Computed values

[r2SCAN+rVV10] triclinic C15H22AlNO in P-1, no. 2: average H Bader charge = 0.01 e, average C Bader charge = -0.01 e
[r2SCAN with spin–orbit coupling] rhombohedral Sr2V(BO3)2 in R-3m, no. 166: anisotropy constant K = 0.016 MJ/m³, magnetocrystalline anisotropy energy = 0.013 meV per magnetic atom
[r2SCAN+rVV10 shifted to the HSE06 gap] monoclinic C18H12CuN2O2 in P2_1/c, no. 14: optical absorption edge at 10 μm⁻¹ (direct transitions only) = 3.17 eV
[r²SCAN] Fe4Ni15Ir in P4/mmm, 193Ir Mössbauer spectrum: ΔEQ(Ir) = -0.98 mm/s, EFG Vzz (Ir) = -6.38 ×10²¹ V/m², Ir quadrupolar asymmetry parameter ηQ = 0.00
[r2SCAN with HSE06 band edges] monoclinic AlVO4 in C2/m, no. 12, Al_V defect, at the allowed chemical potentials that minimize its formation energy: E_form (EF at midgap) = 3.12 eV
[rVV10] α-Li2IrO3 in C2/m, no. 12: cell volume per atom = 9.3 Å^3/atom
[HSE06 with spin–orbit coupling] Sr2Ca2Bi2S in I4/mmm: undoped thermopower at 600 K with ∇T along a = -294 μV/K, undoped thermopower at 900 K with ∇T along a = -167 μV/K
[HSE06 with spin–orbit coupling] hexagonal LaHBr2 in P6_3/mmc, no. 194, electrons as charge carriers: S at carrier concentration 1e+18 cm⁻³ and T = 300 K = -498 μV/K, S at carrier concentration 1e+19 cm⁻³ and T = 300 K = -302 μV/K, S at carrier concentration 1e+20 cm⁻³ and T = 300 K = -134 μV/K, S at carrier concentration 1e+21 cm⁻³ and T = 300 K = -75 μV/K